At the DFT (r2SCAN) level, LuAgSSe [I41md] shows an effective mass of electrons of 0.24 m₀. According to revPBE, CsPbCl2Br [P4/mmm] (-3% uniaxial strain along [100], other dimensions held) has an effective mass of electrons of 0.21 m₀.